DFT results

formula; symmetry; case; theory; remark; result
orthorhombic CoWP(010) surface; Pnma, no. 62; 3.7 Å thick film; BLYP; doubtful: it includes the strain energy of another functional's geometry; γ_surf 1.63 J m⁻²
monoclinic RbSO₂F(001) surface; P2₁/m, no. 11; 20.4 Å thick film; r²SCAN+rVV10; -; electron affinity 2.12 eV
kesterite Cu₂ZnSnS₄; -; vanadium replacing Sn, 1-in-4 replacement; DFT (r2SCAN); -; "net spin magnetic moment per cell 1.002 μB; largest local spin magnetic moment μ_spin 1.492 μB"
MgTiO₃; -; 2D sheet; DFT-PBEsol; -; formation energy -2.75 eV atom⁻¹
monoclinic Sn₂PbGeSi₄O₁₆; Cm, no. 8; -; DFT-PBE; doubtful: it includes the strain energy of another functional's geometry; energy relative to the composition-weighted average of SnGeSi₂O₈ and SnPbSi₂O₈ in their Pm forms 6.904 meV atom⁻¹
rhombohedral AlBN₂(112̄0) surface; R3m, no. 160; 8.5 Å thick film; DFT (r2SCAN); -; ionization potential (IP) 5.19 eV
low-temperature Mn₄Al₁₁; -; Ge replacing Al (site 3 of 6), 1-in-22 replacement; RPBE; doubtful: it includes the strain energy of another functional's geometry; ΔE_sub 0.43 eV
orthorhombic OsRuB₄; Pmm2, no. 25; -; DFT-PBEsol; -; lowest optical-branch frequency at the BZ center (negative for an imaginary mode) 110.5 cm^-1